Calculated properties

PBE0-D3(BJ)/SMD//B3LYP-D4 gives the aqueous cleavage of the Si-Cl bond of Si(OSiH3)2(OH)-Cl (a cluster model of SiO2 with leftover Cl) by F⁻ (with 3 extra explicit water molecules and 1 M etchant, via a direct route with no adduct, other than the lowest route identified) (remark: this method missed its lab check) a free energy of activation ΔG_act (25 °C, max. rise from reactants or any prior minimum) of 45.2 kJ mol⁻¹.
ωB97M-V/SMD//B3LYP-D4 gives the aqueous cleavage of the Si-O bond of Si(OH)2F-OSiH3 (a cluster model of SiO2) by water (helped by ethylenediamine) (3 further explicit waters, etchant at 1 mol/L, associative path) (remark: this method missed its lab check) a free energy of activation ΔG_act (25 °C, max. rise from reactants or any prior minimum) of 41.4 kJ mol⁻¹, a log10 of the Eyring rate constant per bond (s⁻¹) at 25 °C and 1 M etchant of 5.5 and a decimal logarithm of the second-order Eyring rate coefficient per bond in dm³ mol⁻¹ s⁻¹ at 25 °C and infinite dilution of 6.8.